| formula | case | method | remark | A_iso(¹³C) [MHz] | anisotropic ¹³C HFC A_aniso (A∥ = A_iso + 2A_aniso) [MHz] |
|---|---|---|---|---|---|
| 4H-silicon carbide | vanadium-for-Si substitution paired with a Be-for-Si substitution, 4H polytype, charge 0, spin 1/2, on the hexagonal site of Si and the quasi-cubic site of Si, about C1 symmetry, nucleus: C with 4 Si at 1.89 to 1.90 Å, 2.97 Å from the atom with the most spin | r²SCAN on HSE06 geometries | in a test radical the isotropic part was over 25% off the all-electron value | 16.4 | 7.55 |